With hybrid DFT (HSE06), we obtain for O-vacancy defect near the interface of an amorphous ZrO2 film on amorphous Al2O3 (a-Al2O3 side, 1.1 Å from interface 2, local coordination 2 Al + 1 Zr) (remark: one site in one model; a metastable level; this method missed its lab check) a Fermi level above the amorphous ZrO2 VBM at which charge states +1 and 0 have equal formation energy of 3.69 eV, a depth of the (+1/0) defect level below the conduction band edge of amorphous ZrO2 of 1.37 eV, a Fermi level above the amorphous Al2O3 VBM at which charge states +1 and 0 have equal formation energy of 3.33 eV and a depth of the (+1/0) defect level below the conduction band edge of amorphous Al2O3 of 2.11 eV.
With DFT (r2SCAN), we obtain for O-vacancy defect near the interface of an amorphous ZrO2 film on amorphous SiO2 (a-ZrO2 side, 2.7 Å from interface 1, site with 3 Zr nearest neighbors) (remark: one site in one model; the glass itself may hold the carrier; includes a wider rearrangement of the stack; not converged with the cell's size; a lower structure may be missing; the same calculation in HSE06 missed its lab check) a Fermi level above the amorphous ZrO2 VBM at which charge states +2 and +1 have equal formation energy of 3.62 eV.